Computed values

| formula | space group | system | functional | remark | result |
|---|---|---|---|---|---|
| Ni4HfZrSi4 | Cmmm | - | PBE | - | theoretical E_gap 0.00 eV |
| SnGeBi2Te5 | R3m, no. 160 | - | LDA | doubtful: the gap is so narrow that the bands may be inverted | harmonic average of the effective mass of holes over crystal directions 0.266 m_e |
| ordered MoS0.25Se1.5Te0.25 | Pm, no. 6 | +1.5% uniaxial strain along [010] | GFN1-xTB (tight binding) | doubtful: it relaxed to a cell whose proportions differ from the given one's by over 8% | theoretical E_gap 0.83 eV |
| Pb2BiNbO6 | P4/mmm, no. 123 | at 4 GPa | revTPSS | - | theoretical E_gap 0.00 eV |